tetragonal Au₂AgIn₂Sn (space group No. 115) by DFT-r2SCAN → a-axis length 4.680 Å, unit cell dimension c 6.343 Å, ρ 10.16 g/cm3, mean nearest-neighbour distance 2.825 Å, average distance from Au to its 8 nearest neighbors 2.827 Å
TiSi2 (space group C2/c), Pd substituting for Si (12-fold site), 1 in 20 by DFT-PBEsol → substitution energy E_sub 0.3 eV
tetragonal Al₂BP₂As (space group No. 119), Ge at the B position, 1/5 substitution by DFT (LDA) (remark: doubtful) → total magnetic moment per cell 0.100 μB, largest on-site spin moment 0.013 μB
trigonal TaW₃Se₅Te₃ (space group No. 156), As at the Se position (site 1 of 5), 1/15 substitution by PET-OMAD-S (machine-learned potential) (remark: doubtful: it includes the strain energy of another functional's geometry) → substitution energy E_sub 1.1 eV
tetragonal MoPt(101) surface (space group No. 123), thickness t = 11.3 Å by DFT-r2SCAN → electronic DOS in a window of about ±0.2 eV centered on the Fermi energy 1.006 states/eV per atom
triclinic InSn₅Ge₆Si₄ (space group No. 1), dopant pair: middle by DFT (LDA) (remark: doubtful: it includes the strain energy of another functional's geometry) → pair interaction energy (negative = attractive) 0.171 eV
YInI6 (space group C2), sheet, 3 layers by HSE06+D3 → electron affinity 4.4 eV
rhombohedral MoCo₃Ge₄ (space group No. 146) by PBEsol+DMFT → largest persistent d-electron local moment in the paramagnet 0.285 μB, maximum instantaneous local moment of a d shell 1.726 μB, ratio of the quasiparticle effective mass to the band mass 1.458